First-principles data

At the r²SCAN level, tetragonal Ni2BaSi2 (P4/nmm) shows a plasma frequency of 4.60 eV, a rms Fermi velocity of 5.76 ×10⁵ m/s, a resistivity times mean free path of 13.9 ×10⁻¹⁶ Ω m², a lowest plasma frequency of 2.11 eV, a highest plasma frequency of 5.43 eV and a resistivity times mean free path along best axis of 10.0 ×10⁻¹⁶ Ω m².
According to r²SCAN, tetragonal PtIrRhCo (P4mm) has a plasma frequency of 5.51 eV, a rms Fermi velocity of 3.96 ×10⁵ m/s, a resistivity times mean free path of 7.03 ×10⁻¹⁶ Ω m², a lowest plasma frequency of 2.95 eV, a highest plasma frequency of 6.41 eV and a resistivity times mean free path along best axis of 5.23 ×10⁻¹⁶ Ω m².
According to r²SCAN, trigonal CuCoZr2Ge2 (P3m1) has a plasma frequency of 0.95 eV, a rms Fermi velocity of 2.25 ×10⁵ m/s, a resistivity times mean free path of 186 ×10⁻¹⁶ Ω m², a lowest plasma frequency of 0.60 eV, a highest plasma frequency of 1.08 eV and a resistivity times mean free path along best axis of 166 ×10⁻¹⁶ Ω m².
At the r²SCAN level, cubic Cu3BaP3 (Pm-3n) shows a plasma frequency of 3.99 eV, a rms Fermi velocity of 5.14 ×10⁵ m/s and a resistivity times mean free path of 16.9 ×10⁻¹⁶ Ω m².
According to r²SCAN, cubic Cu3SbSe4 (P-43m) has a plasma frequency of 2.41 eV, a rms Fermi velocity of 4.38 ×10⁵ m/s and a resistivity times mean free path of 38.5 ×10⁻¹⁶ Ω m².
At the r²SCAN level, orthorhombic Zn5Pt6Pd (Immm) shows a plasma frequency of 5.40 eV, a rms Fermi velocity of 6.96 ×10⁵ m/s, a resistivity times mean free path of 12.5 ×10⁻¹⁶ Ω m², a lowest plasma frequency of 4.87 eV, a highest plasma frequency of 5.74 eV and a resistivity times mean free path along best axis of 10.7 ×10⁻¹⁶ Ω m².
At the r²SCAN level, PrAuSn (P63/mmc) shows a plasma frequency of 2.36 eV, a rms Fermi velocity of 3.97 ×10⁵ m/s, a resistivity times mean free path of 45.4 ×10⁻¹⁶ Ω m², a lowest plasma frequency of 1.52 eV, a highest plasma frequency of 2.69 eV and a resistivity times mean free path along best axis of 36.8 ×10⁻¹⁶ Ω m².
At the r²SCAN level, CaNi5Ga2 (Immm) shows a plasma frequency of 3.99 eV, a rms Fermi velocity of 4.62 ×10⁵ m/s, a resistivity times mean free path of 14.9 ×10⁻¹⁶ Ω m², a lowest plasma frequency of 2.87 eV, a highest plasma frequency of 4.80 eV and a resistivity times mean free path along best axis of 10.7 ×10⁻¹⁶ Ω m².